Computed values

PBE0-D3(BJ)//ωB97X-D3(BJ) run on gas-phase dissociative electron attachment e⁻ + Hf(iPr)Cl3 → HfCl3 + iPr⁻ (remark: not checked against measurements) finished: thermochemical threshold at 0 K = 3.34 eV
RPBE//rev-vdW-DF2 run on atomic Si adsorbed on Si-terminated C54-TiSi2(111) precovered with 8.8 Si per nm², supercell area of 1.36 nm² (remark: the same calculation in rev-vdW-DF2 missed its lab check on clean surfaces; the surface itself rearranges) finished: shift in adsorption energy vs. the clean surface (positive if weaker) = 0.37 eV
optB88-vdW//r2SCAN+rVV10 run on amorphous SiO2 film surface with an areal OH density of 4.1/nm², reaction O-H* + HfCp(NMe2)3 → O-Hf(C5H5)(NMe2)2* + HNMe2 (HfCp(NMe2)3 = (cyclopentadienyl)tris(dimethylamido)hafnium) at a full inhibitor layer of 1,3-dimethylimidazol-2-ylidene (bound by IMe + H* → C5H9N2*; 0.7 per nm²), surface cell area 1.45 nm² (remark: not checked against measurements; one patch of a glass that a learned potential made; the separated products may be too high; the slab has a lower form) finished: energy of the separated products relative to the separated reactants = -1.85 eV
CCSD(T)//PBE0-D3(BJ) run on the gas-phase reaction GaMe2Cl + HF → GaMeFCl + CH4 finished: reaction enthalpy change, ΔH_rxn (298 K) = -91.0 kJ mol⁻¹
LC-ωPBE-D3(BJ)/SMD//B3LYP-D4 run on acid-assisted (H3O⁺) Si–N bond breaking by H2O at Si(NH2)2-NH in the Si3N4 model ring Si(NH2)2NH(SiH2NH) in aqueous medium, 3 additional explicit H₂O, etchant at 1 mol L⁻¹, associative reaction path (remark: this method missed its lab check; in ωB97M-V/SMD it lies below a neighboring minimum, so is no barrier from that side) finished: ΔG(separated reactants → TS2) at 25 °C (H transfer) = -14.0 kJ mol⁻¹, relative free energy of TS3 (2 H transfers, 25 °C, isolated reactants = 0) = -16.4 kJ mol⁻¹
r2SCAN + a Boltzmann size-effect model run on LuPd2Si2 (I4/mmm), (001) top surface, current in that plane and perpendicular to [100], single crystal with fully diffuse surfaces (remark: not checked against measurements; its bulk resistivity comes from a calculation that missed its lab check) finished: line resistivity at 295 K (5 nm CD, aspect ratio 1) = 56.9 μΩ-cm, line resistivity at 295 K (10 nm CD, aspect ratio 1) = 39.1 μΩ-cm, line resistivity at 295 K (20 nm CD, aspect ratio 1) = 30.2 μΩ-cm
HSE06 on r2SCAN geometries run on amorphous In-Zn-O with In:Zn = 1:1, In atom (with a share of the trapped electrons; neighbours O at 2.08, 2.18, 2.33 and 2.57 Å; nearest metal Zn at 2.82 Å; 3.64 Å from the defect) at interstitial H (charge -1; as a hydroxyl; nearest metals Zn at 2.4 Å, Zn at 2.4 Å, Zn at 2.5 Å, In at 2.7 Å and In at 3.0 Å) (remark: such values missed their lab check, which had only other elements; a learned potential made the glass; it may ionize in a larger cell; metals trap two of the electrons, and in HSE06 such forms are almost never as stable as charge +1) finished: ¹¹⁵In NMR quadrupolar coupling parameter C_Q = -371 MHz, electric field gradient asymmetry parameter = 0.58
harmonic transition-state theory on optB88-vdW//rev-vdW-DF2 run on the reaction Ru(acac)2(CO)2* → Ru(CH3C(O)CC(CH3)O)(acac)(CO)2* + H* on Al-terminated RuAl(100), acac: acetylacetonate (remark: the same calculation in rev-vdW-DF2 missed its lab check on barriers; a bond is so stretched that an adsorbate may be little more than its pieces) finished: common logarithm of the rate constant of the back reaction in s⁻¹ per site, at 300 °C and unit coverages = -5.5
r2SCAN with half a core hole run on amorphous Ga2O3, O atom (neighbours Ga at 1.78 Å (which has 4 O), Ga at 1.78 Å (4 O); 3.63 Å from the defect) at an O vacancy (charge 0; the missing O was bonded to 3 Ga; nearest metals Ga at 1.3 Å, Ga at 1.7 Å, Ga at 2.4 Å, Ga at 3.3 Å and Ga at 3.7 Å), convolved with a 1 eV broadening function, energies calibrated on the observed peak of ZnO (remark: not checked against measurements; a learned potential made the glass) finished: maximum cross-section σ_max of the 1st of 3 O K-edge absorption peaks = 0.93 Mb, absolute height of the 2nd of 3 peaks in the oxygen K-edge absorption spectrum = 0.86 Mb, maximum cross-section of the 3rd of 3 peaks in the O K-edge absorption spectrum = 0.68 Mb
r2SCAN with semicore states run on amorphous mixed oxide of indium, gallium and zinc in the atomic proportions 3:1:2, O atom (bonded to 1 In, 1 Ga and 2 Zn at 1.95 to 2.24 Å), quenched sample no. 2, free of defects (remark: such values missed their lab check; a learned potential made the glass) finished: ¹⁷O QCC (C_Q) = 1.44 MHz
r2SCAN+rVV10 run on RuCp2 adsorbed on bare monoclinic HfO2(001), undissociated, 0.95 molecules/nm² (remark: the surface is metastable, as it has a lower form; a bond of the surface opens) finished: Bader net charge on the adsorbed molecule or its fragments = 0.09 e, vacuum level shift upon adsorption = -1.14 eV
r2SCAN+rVV10 run on Hf0.5Zr0.5O2 (polar orthorhombic, Pca2_1) co-doped with La on 6.25% and Al on 6.25% of cation sites, with charge-compensating vacancies on 3.12% of the O sublattice, 0 GPa, Hf14Zr14La2Al2O62 quasirandom supercell, single configuration (remark: not checked against measurements; the polar phase is strongly distorted) finished: bulk modulus K (VRH) = 192 GPa, modulus of rigidity (Hill average) = 75 GPa
r2SCAN run on interstitial F atom at the TiN(111)/Al3Sc(111) coincidence interface with Ti termination on the TiN side, most stable interstitial site, 0.87 nm² per solute atom, 1:4 coincidence of surface unit cells, 0° in-plane rotation, strain in TiN of -3.4% and -3.4% (remark: not checked against measurements; an idealized interface, with no sites tried inside the TiN) finished: ΔE_seg (bulk interstitial reference in Al3Sc, negative = segregation favored) = -0.73 eV
r2SCAN+rVV10 run on 180° ferroelectric domain wall on (100) in tetragonal KNbO3, -3% epitaxial strain, polar axis along the film normal (remark: not checked against measurements) finished: σDW = 42.2 mJ/m², ΔP (across the wall) = 123.7 μC/cm2, excess thickness due to the domain wall = 3 pm, largest Bloch-like polar displacement in the wall = 0.000 Å
ωB97X-D3(BJ) run on gaseous Hf(OB(OSiH3)2)(CH3O)2Cp finished: μ_tot = 3.90 D
RPBE on PBEsol geometries run on Al (Fm-3m), Mn on Al's site at the 1/2⟨110⟩ edge dislocation, Burgers vector 1/2⟨110⟩, line along ⟨112⟩, glide plane (111), one defect per 9.8 Å of line (remark: the same calculation in r2SCAN missed its lab check) finished: defect–dislocation interaction energy, with attraction counted as positive = 0.09 eV
PBEsol run on fcc Cu(111) / bcc Mo(110) junction, written bottom/top, 10:8 surface unit cells matched, mismatch strain up to 0.9%, each crystal twisted by 6° from the previous one (close-packed rows) (remark: the same calculation in r2SCAN missed its lab check; an idealized interface) finished: interfacial work of adhesion, Mo overlayer on Cu = 3.82 J/m²
scalar-relativistic Hartree-Fock run on isolated neutral F–Ar atom pair, lowest electronic state found, relative to the separated-atom limit (remark: not checked against measurements) finished: pair interaction energy at an interatomic distance of 1.4 Å = 7.855 eV, pair interaction energy at an interatomic distance of 1.5 Å = 5.786 eV, pair interaction energy at an interatomic distance of 1.6 Å = 4.247 eV, pair interaction energy at an interatomic distance of 1.8 Å = 2.224 eV, pair interaction energy at an interatomic distance of 2 Å = 1.108 eV, pair interaction energy at an interatomic distance of 2.2 Å = 0.533 eV
ωB97M-V/C-PCM//B3LYP-D4 run on aqueous cleavage of the Si-O bond of SiF2-O in the ring SiF2O(SiH2O)2 (a cluster model of strained SiO2) by HF with H3O⁺, 3 additional explicit water molecules, 1 M preassociated etchant, associative pathway (remark: this method missed its lab check; in ωB97M-V/SMD it lies below a neighboring minimum, so is no barrier from that side) finished: ΔG(separated reactants → TS2) at 25 °C (H transfer) = 48.9 kJ mol⁻¹, Gibbs free energy of TS3 (Si-O bond cleavage) relative to the separated reactants at 25 °C = 38.3 kJ mol⁻¹
ωB97M-V/C-PCM//B3LYP-D4 run on aqueous cleavage of the As-O bond of As(OH)2-OAs(OH)2 (a cluster model of the native oxide of a III-V compound of As) by OH⁻, 3 additional explicit H₂O, etchant at 1 mol L⁻¹, associative reaction path (remark: this method missed its lab check) finished: largest free energy barrier at 25 °C measured from the reactants or any preceding minimum = 69.0 kJ mol⁻¹, log10 of the Eyring rate constant per bond (s⁻¹) at 25 °C and 1 M etchant = 0.7
r2SCAN+rVV10 run on SiH4 on clean CoSi2(111) with a Si-Co-Si trilayer termination, coverage 0.91 per nm², reacted: split into SiH3 (on Co) and H (on Co and Si), 1 Si-H bond opened (remark: not checked against measurements; other products may be lower) finished: reactive adsorption energy from the gas (negative if exothermic) = -1.72 eV
PBEsol run on 8-formula-unit perovskite SrHfO3 cell containing 1 Sc and 1 Ta in place of Hf atoms, lowest-energy configuration found, zero stress, space group P-1, pseudocubic axes with a ≤ b ≤ c (remark: the same calculation in PBEsol on the r2SCAN+rVV10 structure missed its lab check) finished: ε∞ along a = 4.49, optical dielectric constant along the b axis = 4.53, clamped-ion dielectric constant in the c direction = 4.53
HSE06-D3(BJ) on r2SCAN+rVV10 geometries run on AbbA AcB structure of the antiparallel (AP) bilayer with SnS2 above GaS, site letters run upward, cations lowercase and anions uppercase, layers constrained to equal in-plane lattice constants (remark: not checked against measurements; sensitive to the layer spacing, which this method didn't relax) finished: relative stacking energy (AbbA BaC set to zero) = 96.46 meV per unit cell
r2SCAN run on S substituting for Si at the coincidence interface of Si-terminated CoSi2(111) with N-terminated wurtzite AlN(000-1), interfacial solute density of one atom per 1.10 nm², 9:13 surface cells in coincidence at 13.9°, AlN side strained by 0.7% and 0.7% (remark: not checked against measurements; an idealized interface, with no sites tried inside the AlN; the conductor would break within itself first) finished: bulk-to-free-surface segregation energy of a substitutional solute, bulk CoSi2 to CoSi2 fracture surface (negative ⇒ segregation favoured) = -2.08 eV
HSE06 run on hexagonal CdSe, Sb dopant on a Cd site (remark: a further charge may be stable) finished: lowest stable charge state = 0.00 e
TASK run on interstitial-type H defect near the interface of an orthorhombic Hf0.5Zr0.5O2(100) layer on non-crystalline SiO2, 4.1 Å into the orthorhombic Hf0.5Zr0.5O2 from interface 1, bonded to 1 O at charge +1, bonded to 1 Hf + 1 Zr at charge -1 (remark: one site in one model; the same calculation in HSE06 missed its lab check) finished: E(+1/-1) − Ev, orthorhombic Hf0.5Zr0.5O2 = 3.40 eV
rev-vdW-DF2 run on F–H bond scission in adsorbed HF on Mo(110) with a F precoverage of 7.1 × 10^14 cm⁻², supercell area of 1.12 nm² (remark: this method missed its lab check on clean surfaces' barriers; the layer rearranges into a higher form than its reference, and a lower one may exist; an adsorbed state may be short-lived) finished: activation energy from the adsorbed reactant = 0.51 eV
r2SCAN+rVV10 run on freestanding Hf0.5Zr0.5O2 membrane with (001) faces and 6 cation layers, derived from the tetragonal P42/nmc polymorph, indices defined for lattice constants 3.6, 3.6, 5.2 Å, hafnium and zirconium occupying alternate planes, double-sided adsorption with 2 NH3 per side in a 26 Å² cell (remark: not checked against measurements; it may have no barrier to the lower form; only metastable) finished: separation of cation layers 1 and 2 (layer 1 outermost, mean of the two faces) = 2.605 Å, separation of cation layers 2 and 3 (layer 1 outermost, mean of the two faces) = 2.609 Å, separation of cation layers 3 and 4 (layer 1 outermost, mean of the two faces) = 2.604 Å
optB88-vdW//rev-vdW-DF2 run on hexagonal NbSi2 (P6422), (10-10) slab, outer planes as cut: Si/Si2/Nb/Si2 at depths of 0.0/0.7/1.3/2.0 Å (remark: not checked against measurements) finished: WF = 4.8 eV; vs measured: NbSi2 (P6222): work function = 4.18 eV (298 K)
DLPNO-CCSD(T)/CBS//B3LYP-D4 plus ωB97M-V/SMD solvation run on HF2⁻-mediated Si–N bond breaking in the Si(NH2)2F-NHSiH3 cluster model of silicon nitride in water, 1 further explicit water, etchant at 1 mol/L, an alternative to the lowest path found, associative path (remark: this method missed its lab check; with so few waters the separated reactants lie too high, so the etchant seems too reactive; ωB97M-V's Si-N barriers are far below those from measured etch rates) finished: largest free energy barrier at 25 °C measured from the reactants or any preceding minimum = 59.0 kJ mol⁻¹
HSE06 on r2SCAN geometries run on amorphous In-Ga-Zn oxide (In:Ga:Zn = 5:1:3), O atom (neighbours Ga at 1.87 Å (which has 4 O), Zn at 1.88 Å (3 O), Zn at 1.91 Å (4 O); 2.86 Å from the defect) at an O vacancy (charge +2; the missing O was bonded to 2 In and 2 Zn; nearest metals In at 2.4 Å, Zn at 2.5 Å, Zn at 2.5 Å, In at 2.7 Å and Zn at 3.0 Å) (remark: such values missed their lab check; a learned potential made the glass) finished: ¹⁷O QCC (C_Q) = 5.58 MHz, electric field gradient asymmetry parameter = 0.39
r2SCAN + T-matrix and Boltzmann transport run on rhombohedral ZnInGaO4 (R3m), Cr dopant on an In site, ordered model, q = 0, 3 unpaired e⁻, defect density 1e20 cm⁻³, orientational average (remark: this method missed its lab check; leaves out scattering by the defect's spin or reorientation; the real, disordered material conducts heat much less well; probably a little high, from the phonon mesh) finished: reduction in lattice thermal conductivity at room temperature = 6.0 %, defect-induced thermal resistivity at room temperature = 2.6 m K/kW